Within HISS, missing N atom near the interface of a Si₃N₄ film on Si(001) (0.5 Å into the Si from interface 2, total charge +1, reaction: among the atoms of the N vacancy + H2, a step that breaks Si-Si and H-H and forms Si-H, Si-H and Si-H) (remark: one path at one site in one model; a more direct path may be much lower; not checked against measurements) is found to have a forward activation energy of 0.47 eV and a reverse energy barrier of 1.64 eV.
a Ga dangling bond (backed by three N) near the interface of SiO2 on the polar faces of Al0.25Ga0.75N (0.6 Å into the Al0.25Ga0.75N from interface 1, the metal face, (0001), of Al0.25Ga0.75N against SiO2, total charge 0, reaction: among the atoms of Ga• + NH3, a step that breaks N-H and forms Ga-H) was studied in RPBE (remark: one path at one site in one model; a more direct path may be much lower; not checked against measurements), where its forward activation energy equals 1.44 eV and its reverse energy barrier equals 0.08 eV.
Within HISS, an O vacancy near the interface of amorphous HfO₂ on one-layer MoS₂ (6.1 Å into the amorphous HfO2 from interface 1, total charge +2, reaction: H in the O vacancy + H on a nearby anion → the vacancy + H2) (remark: one path at one site in one model; the reactants have a lower arrangement; not checked against measurements) is found to have a forward activation energy of 0.47 eV.
a Si dangling bond (backed by three Si) near the interface of Al2O3 on Si(001) (0.5 Å into the Si from interface 2, the lower (001) face of Si against Al2O3, total charge 0, reaction: Si-H + HF → Si-F + H2) was studied in HISS (remark: one path at one site in one model; not checked against measurements), where its forward activation energy equals 1.52 eV, its reverse energy barrier equals 2.08 eV and its reaction energy (negative = exothermic) equals -0.56 eV.
Within RPBE, a Si dangling bond (backed by three Si) near the interface of HfO2 on Si(001) (0.7 Å into the Si from interface 2, the lower (001) face of Si against HfO2, total charge 0, reaction: Si-H → bare Si + H on a nearby anion) (remark: one path at one site in one model; the same calculation in HSE06 missed its lab check) is found to have a forward activation energy of 1.09 eV, a reverse energy barrier of 0.78 eV and a reaction energy (negative = exothermic) of 0.30 eV.
Within r2SCAN+rVV10, an O dangling bond (backed by one Si) near the interface of SiO2 on Si(110) (5.7 Å into the amorphous SiO2 from interface 1, total charge 0, reaction: O-H + H′2 → O-H′ + HH′) (remark: one path at one site in one model; the same calculation in HSE06 missed its lab check) is found to have a forward activation energy of 2.72 eV, a reverse energy barrier of 2.72 eV and a reaction energy (negative = exothermic) of 0.00 eV.
an unsaturated bond on a Ga atom bonded to three As atoms, close to the interface of HfO₂ on GaAs(110) (1.0 Å into the GaAs from interface 2, the lower (110) face of GaAs against HfO2, total charge 0, reaction: Ga• + HCl → Ga-Cl + H) was studied in RPBE (remark: one path at one site in one model; the released atom ends up bonded, not free; not checked against measurements), where its forward activation energy equals 0.18 eV, its reverse energy barrier equals 1.02 eV and its reaction energy (negative = exothermic) equals -0.84 eV.
an O vacancy near the (112̄0)-oriented 4H-SiC/SiO₂ interface (3.2 Å into the amorphous SiO2 from interface 1, total charge 0, reaction: Si-Si + H2 → Si-H + H-Si) was studied in DFT-r2SCAN (remark: one path at one site in one model; may include a change elsewhere in the stack; not checked against measurements), where its forward activation energy equals 2.63 eV, its reverse energy barrier equals 2.70 eV and its reaction energy (negative = exothermic) equals -0.07 eV.
an O vacancy near the interface of SiO2 on Si0.75Ge0.25(110) strained to Si (0.1 Å into the Si0.75Ge0.25 from interface 1, total charge 0, reaction: Si-Si + H2O → Si-OH + H-Si) was studied in DFT-HSE06 (remark: one path at one site in one model; an end point may not be fully relaxed; not checked against measurements), where its forward activation energy equals 1.49 eV, its reverse energy barrier equals 2.01 eV and its reaction energy (negative = exothermic) equals -0.51 eV.
a dangling bond of Ge3≡Ge• type near the Ge(001)/GeO₂ interface (0.9 Å into the Ge from interface 1, total charge 0, reaction: Ge-H → bare Ge + H in a nearby bond) was studied in DFT-r2SCAN (remark: one path at one site in one model; not checked against measurements), where its forward activation energy equals 1.93 eV, its reverse energy barrier equals 0.75 eV and its reaction energy (negative = exothermic) equals 1.18 eV.
Within HISS, an N vacancy close to the Si₃N₄/Al₀.₂₅Ga₀.₇₅N interface for the two polar orientations of Al₀.₂₅Ga₀.₇₅N (5.0 Å into the amorphous Si3N4 from interface 1, the metal face, (0001), of Al0.25Ga0.75N against Si3N4, total charge +1, reaction: among the atoms of the N vacancy + H2, a step that breaks Si-N, Si-N and H-H and forms H-Si, N-Si, Si-H, Si-H and Si-N) (remark: one path at one site in one model; a more direct path may be much lower; the top is that of the reactants' approach, before the bond breaks; not checked against measurements) is found to have a forward activation energy of 0.59 eV and a reverse energy barrier of 3.99 eV.
Within RPBE, a regular Si-N bond adjacent to the Si₄O₅N₂/Si(001) interface (0.9 Å into the Si from interface 1, total charge 0, reaction: Si-N + H2O → Si-OH + H-N) (remark: one path at one site in one model; an end point may not be fully relaxed; not checked against measurements) is found to have a forward activation energy of 4.09 eV, a reverse energy barrier of 2.14 eV and a reaction energy (negative = exothermic) of 1.95 eV.
Within r2SCAN+rVV10, an O vacancy near the interface of amorphous Al₂O₃ on one-layer WSe₂ (2.1 Å into the amorphous Al2O3 from interface 1, total charge +1, reaction: H in the O vacancy → the vacancy + H on a nearby anion) (remark: one path at one site in one model; may include a change elsewhere in the stack; an end point may not be fully relaxed; the path dips below its start; the reactants have a lower arrangement; not checked against measurements) is found to have a forward activation energy of 2.30 eV.
Within DFT-HSE06, a regular Si-O bond near the interface of SiO₂ on Si₀.₅Ge₀.₅(001) strained to Si (0.8 Å into the amorphous SiO2 from interface 1, total charge 0, reaction: Si-O + HF → Si-F + H-O) (remark: one path at one site in one model; an end point may not be fully relaxed; not checked against measurements) is found to have a forward activation energy of 1.68 eV, a reverse energy barrier of 0.38 eV and a reaction energy (negative = exothermic) of 1.30 eV.
Within DFT-r2SCAN, a dangling bond of Ge3≡Ge• type near the Ge(001)/SiO₂ interface (1.1 Å into the Ge from interface 2, total charge 0, reaction: Ge-H → bare Ge + H in a nearby bond) (remark: one path at one site in one model; not checked against measurements) is found to have a forward activation energy of 1.90 eV.
Within DFT-HSE06, regular network Si-O bond near the interface of a-SiO₂ with an a-La₂O₃ overlayer (2.7 Å into the amorphous SiO2 from interface 1, total charge 0, reaction: Si-O + HCl → Si-Cl + H-O) (remark: one path at one site in one model; may include a change elsewhere in the stack; not checked against measurements) is found to have a forward activation energy of 3.02 eV, a reverse energy barrier of 3.62 eV and a reaction energy (negative = exothermic) of -0.60 eV.
Within HISS, V_O defect in the interface region of a-Al₂O₃ on a-SiO₂ (2.6 Å into the amorphous Al2O3 from interface 1, total charge 0, reaction: the O vacancy + H2 → 2 H on its cations) (remark: one path at one site in one model; not checked against measurements) is found to have a forward activation energy of 0.41 eV, a reverse energy barrier of 2.63 eV and a reaction energy (negative = exothermic) of -2.22 eV.
Within RPBE, an O dangling bond (backed by three Hf) near the interface of amorphous HfO₂ on monolayer WS₂ (1.8 Å into the amorphous HfO2 from interface 1, total charge 0, reaction: O-H → bare O + H on a nearby anion) (remark: one path at one site in one model; not checked against measurements) is found to have a forward activation energy of 0.78 eV, a reverse energy barrier of 1.18 eV and a reaction energy (negative = exothermic) of -0.40 eV.
Within HISS, an O vacancy near the interface of SiO₂ on relaxed Si₀.₂₅Ge₀.₇₅(001) (0.1 Å into the Si0.25Ge0.75 from interface 1, total charge +1, reaction: Si-H-Si → Si-Si + H on a nearby anion) (remark: one path at one site in one model; not checked against measurements) is found to have a forward activation energy of 2.15 eV.
Within DFT-r2SCAN, a single oxygen vacancy near the interface between (100)-oriented orthorhombic Hf₀.₅Zr₀.₅O₂ and the amorphous SiO₂ beneath it (0.6 Å into the amorphous SiO2 from interface 1, total charge +2, reaction: H in the O vacancy + H on a nearby anion → the vacancy + H2) (remark: one path at one site in one model; more than one step, with one saddle converged; not checked against measurements) is found to have a forward activation energy of 2.18 eV.
V_O defect in the interface region of a-ZrO₂ on a-Al₂O₃ (5.2 Å into the amorphous Al2O3 from interface 1, total charge 0, reaction: the O vacancy + H2 → 2 H on its cations) was studied in r2SCAN+rVV10 (remark: one path at one site in one model; not checked against measurements), where its forward activation energy equals 0.52 eV, its reverse energy barrier equals 2.04 eV and its reaction energy (negative = exothermic) equals -1.52 eV.
Within DFT-HSE06, a vacant O site near the interface of La-doped HfO₂/SiO₂ on Si(001) (0.3 Å into the amorphous SiO2 from interface 3, the second interface of SiO2 with HfO2, total charge 0, reaction: the O vacancy + H2 → 2 H on its cations) (remark: one path at one site in one model; not checked against measurements) is found to have a forward activation energy of 0.16 eV, a reverse energy barrier of 1.34 eV and a reaction energy (negative = exothermic) of -1.17 eV.
Within DFT-r2SCAN, a regular O atom near the interface of amorphous SiO2 on rutile SnO2(101) (0.8 Å into the amorphous SiO2 from interface 1, total charge +1, reaction: O-H → H on another O, sought towards the channel's middle) (remark: one path at one site in one model; a route with other bond changes is lower; not checked against measurements) is found to have a forward activation energy of 1.66 eV and a reverse energy barrier of 0.93 eV.
an O vacancy near the amorphous SiO₂/β-Ga₂O₃(2̄01) interface (6.1 Å into the β-Ga2O3 from interface 1, total charge +1, reaction: H in the O vacancy → the vacancy + H on a nearby anion) was studied in DFT-r2SCAN (remark: one path at one site in one model; not checked against measurements), where its forward activation energy equals 1.72 eV, its reverse energy barrier equals 0.92 eV and its reaction energy (negative = exothermic) equals 0.80 eV.
Within DFT-r2SCAN, an N dangling bond (backed by three Ga) near the interface of HfO2 on GaN(0001) (1.2 Å into the GaN from interface 2, the N face, (000-1), of GaN against HfO2, total charge +1, reaction: among the atoms of N-H + H on an anion, a step that breaks N-H and O-H and forms N-H and O-H) (remark: one path at one site in one model; a more direct path may be much lower; not checked against measurements) is found to have a forward activation energy of 1.34 eV and a reverse energy barrier of 1.34 eV.
a dangling bond of Ge3≡Ge• type near the Ge(001)/HfO₂ interface (0.7 Å into the Ge from interface 2, the lower (001) face of Ge against HfO2, total charge -1, reaction: Ge-H + H in a bond of the channel → bare Ge + H2) was studied in HISS (remark: one path at one site in one model; the bonds that change differ from those named; not checked against measurements), where its forward activation energy equals 1.01 eV, its reverse energy barrier equals 1.73 eV and its reaction energy (negative = exothermic) equals -0.73 eV.
an ordinary near-interface As–As bond in Al₂O₃/In₀.₅Ga₀.₅As(001) (As-terminated substrate) (1.2 Å into the In0.5Ga0.5As from interface 1, the upper As-terminated (001) face of In0.5Ga0.5As against Al2O3, total charge 0, reaction: among the atoms of As-As + NH3, a step that breaks As-Al, O-Al and N-H and forms As-H) was studied in DFT-r2SCAN (remark: one path at one site in one model; a more direct path may be much lower; the reactants have a lower arrangement; not checked against measurements), where its forward activation energy equals 1.15 eV.
Within DFT-r2SCAN, an O vacancy near the interface of amorphous Al2O3 on ZnO(11-20) (5.3 Å into the amorphous Al2O3 from interface 1, total charge 0, reaction: the O vacancy + H2 → 2 H on its cations) (remark: one path at one site in one model; not checked against measurements) is found to have a forward activation energy of 0.65 eV, a reverse energy barrier of 1.80 eV and a reaction energy (negative = exothermic) of -1.15 eV.
a near-interface O vacancy in HfO₂/SiO₂/strained Si₀.₇₅Ge₀.₂₅(001) (in-plane lattice constant of Si) (1.2 Å into the amorphous SiO2 from interface 1, the upper (001) face of Si0.75Ge0.25 against SiO2, total charge 0, reaction: Si-Si + H2O → Si-OH + H-Si) was studied in RPBE (remark: one path at one site in one model; may include a change elsewhere in the stack; not checked against measurements), where its forward activation energy equals 1.04 eV, its reverse energy barrier equals 2.24 eV and its reaction energy (negative = exothermic) equals -1.20 eV.
an O dangling bond backed by one Al near the amorphous Al₂O₃/monolayer MoS₂ interface (0.9 Å into the amorphous Al2O3 from interface 2, total charge 0, reaction: O-H → bare O + H on a nearby anion) was studied in RPBE (remark: one path at one site in one model; a route with other bond changes is lower; not checked against measurements), where its forward activation energy equals 3.10 eV and its reverse energy barrier equals 0.20 eV.
a Ga dangling bond (backed by three N) near the interface of SiO2 on the polar faces of GaN (0.7 Å into the GaN from interface 1, the Ga face, (0001), of GaN against SiO2, total charge 0, reaction: among the atoms of Ga-F + H2O, a step that breaks Ga-F, Ga-O and Ga-O and forms Ga-O, Ga-O and Ga-F) was studied in RPBE (remark: one path at one site in one model; a more direct path may be much lower; not checked against measurements), where its forward activation energy equals 0.26 eV and its reverse energy barrier equals 1.79 eV.
an O vacancy near the interface of amorphous HfO2 on monolayer WSe2 (6.3 Å into the amorphous HfO2 from interface 1, total charge 0, reaction: among the atoms of the O vacancy + H2, a step that breaks Hf-O, Hf-O, Hf-O and Hf-H and forms Hf-H and Hf-O) was studied in HSE06+D3(BJ) (remark: one path at one site in one model; a more direct path may be much lower; the start differs between HSE06 and r2SCAN; not checked against measurements), where its forward activation energy equals 0.21 eV.